1. reaction Ni(acac)* → Ni(CH3C(O)CHC(CH2)O)* + H* on Al-terminated NiAl(100), acac: acetylacetonate: optB88-vdW//rev-vdW-DF2 (remark: this method puts whole depositions too far uphill) reaction energy (each species adsorbed separately) -0.88 eV
2. polar orthorhombic (Pca21) HfO2 with La on 6.25% of the cation sites and compensating vacancies on 1.56% of the O sites, (001) film at -1% biaxial strain, one quasi-random Hf30La2O63 cell, uniform polarization reversal through the tetragonal structure: DFT-LDA (remark: not checked against measurements; the tetragonal structure is distorted) switching barrier 68.2 meV per formula unit, energy of the reversed state relative to the start, with the dopants left in place 45.1 meV per formula unit, spontaneous polarization (half the charge switched along c) 51.8 μC/cm²
3. a-Ga-Zn-O (cation ratio Ga:Zn = 2:1), Zn atom (bonded to 4 O; 2.33 Å from the defect) at interstitial H (charge -1; as a hydroxyl; nearest metals Zn at 2.3 Å, Ga at 2.4 Å, Ga at 2.5 Å, Zn at 2.6 Å and Ga at 3.3 Å): HSE06 on r2SCAN geometries (remark: such values missed their lab check; a learned potential made the glass; it may ionize in a larger cell; metals trap two of the electrons) quadrupole coupling C_Q of ⁶⁷Zn 33.2 MHz
4. a-In-Ga-O (cation ratio In:Ga = 1:2), In atom (neighbours O at 2.10, 2.14, 2.16, 2.43 and 2.44 Å; nearest metal Ga at 2.90 Å; 3.36 Å from the defect) with the most spin in its sphere at an O vacancy holding one H (charge 0; as H on metal; the missing O was bonded to 1 In and 2 Ga; nearest metals Ga at 1.7 Å, Ga at 1.9 Å, Ga at 3.0 Å, Ga at 3.2 Å and In at 3.3 Å): r²SCAN (remark: a learned potential made the glass; it may ionize in a larger cell; this form is never the stable one in HSE06) net s spin on the atom (in its PAW sphere) 0.086 electrons, net p spin on the atom (in its PAW sphere) 0.043 electrons, net d spin on the atom (in its PAW sphere) 0.011 electrons